Calculated properties

formula	space group	system	method	result
HfSSe	P3m1	-2% biaxial strain in the (0001) plane	HSE06+D3(BJ)	calculated smallest valence-to-conduction band gap at the same k-point 1.642 eV; energy difference ΔE with respect to the unstrained lattice 9.848 meV atom⁻¹; average of the two in-plane principal stresses (tension taken as positive) -3.626 GPa
tetragonal GeSi5	I-4m2	-2.4% uniaxial strain parallel to [001]	GFN1-xTB (tight binding)	energy difference ΔE with respect to the unstrained lattice 3.340 meV atom⁻¹; tension-positive uniaxial stress -1.951 GPa
orthorhombic NbTa2Ge2Si4	C222	-	GGA-PBEsol	N(E) within ~0.2 eV of E_F 0.377 states/eV per atom; VRH shear modulus G 140.2 GPa; Young's modulus (Voigt–Reuss–Hill average) 335.2 GPa; Poisson's ratio (Voigt–Reuss–Hill average) 0.195; aggregate compressional wave velocity V_P 6.461 km/s; shear sound speed (polycrystalline) 3.976 km/s
trigonal SnGeSiO6	P312	-	optB88-vdW	atomic volume 10 Å³ per atom
orthorhombic RbC2N2I3	Pmmn	-	HSE	calculated smallest valence-to-conduction band gap at the same k-point 4.388 eV
MgMoIr2	P4/mmm	-	BLYP	atomic volume 16 Å³ per atom
monoclinic Cd2Hg2SeS2Te	Pm	-1% uniaxial strain parallel to [010]	SevenNet-l3i5 (machine-learned potential)	wavenumber of the lowest-lying optical phonon at the Brillouin zone centre (negative if imaginary) 18.04 cm^-1
cubic NbNiCuIn	F-43m	-	BLYP	atomic volume 16 Å³ per atom